First-principles data

Q: What does optB88-vdW give for Y2ScAlS6 in R3?
A: The volume is 21.7 Å³/atom.

Task: estimate the HSE06 result for Ti<sub>2</sub>HgCl<sub>4</sub> in #12 (under 2 GPa).
Answer: calculated band gap 0.51 eV

Task: estimate the r2SCAN result for In<sub>3</sub>BAsSb<sub>3</sub> in #6 (remark: without LO-TO splitting).
Answer: highest zone-center phonon 452 cm-1

Q: What does PBEsol give for Ti<sub>2</sub>Nb in #139?
A: The resistivity times mean free path, ρλ (in the basal plane) is 7.098 10⁻¹⁶ Ω m² and the resistivity times mean free path, ρλ (along c) is 5.794 10⁻¹⁶ Ω m².